DFT results

When cerium on the titanium site (Ce_Ti) in cubic SrTiO₃ in Pm3̄m is calculated with HSE06, the nearest-neighbour Ce–O distance, charge state +2 is 2.10 Å, the Δr(Ce) from the lattice site, q = +2 is 0.18 Å, the nearest-neighbour Ce–O distance, charge state 0 is 2.13 Å and the Δr(Ce) from the lattice site, q = 0 is 0.00 Å. When CH₂* on Rh(111) with C5H5 preadsorbed at 1.9 nm⁻² (slab area 1.57 × 10⁻¹⁴ cm² per cell) is calculated with rev-vdW-DF2 (remark: this method missed its lab check on clean surfaces), the formation energy ΔE_f with respect to gaseous CH₄ and H₂ is 0.76 eV. We ran PBE0-D3(BJ)//ωB97X-D3(BJ) on the gas-phase dissociative ionization e⁻ + Ge(dmae)2 → Ge(dmae) + dmae⁺ (rearranged) + 2 e⁻ (dmae: 2-dimethylaminoethoxo) (remark: not checked against measurements) and found that its thermochemical threshold at 0 K is 8.73 eV. When an In atom (bonded to 5 O; 3.56 Å from the defect) at interstitial H (charge -1; as a hydroxyl; nearest metals Zn at 2.2 Å, In at 2.4 Å, Zn at 2.4 Å, Zn at 2.7 Å and Zn at 3.0 Å) in amorphous In-Ga-Zn-O (In:Ga:Zn = 1:1:2) is calculated with LAK on r2SCAN geometries (remark: such values missed their lab check, which had only other elements; a learned potential made the glass; it may ionize in a larger cell; metals trap two of the electrons, and in HSE06 such forms are almost never as stable as charge +1), the ¹¹⁵In quadrupolar coupling constant C_Q is -167 MHz.